bcc Na(211) slab, top layer a half-occupied layer of Na, then Na by DFT-r2SCAN => scalar surface stress ½ Tr f (positive if tensile) 0.0 N/m
monoclinic Sr₂PdSb₂(010) slab in C2/m, #12, top layer Sr₂PdSb₂, then Sr₂PdSb₂ by r2SCAN+rVV10 => scalar surface stress ½ Tr f (positive if tensile) 0.1 N/m
perovskite-type YRh3B in Pm-3m, (110) surface, ending in half a plane of Rh over YRhB by DFT-r2SCAN => scalar surface stress ½ Tr f (positive if tensile) 2.1 N/m
tetragonal ordered SnTe₀.₂Se₀.₈(100) slab in I4, #79, top layer a half-occupied layer of SnTe, then SnSe by r2SCAN+rVV10 => scalar surface stress ½ Tr f (positive if tensile) -0.1 N/m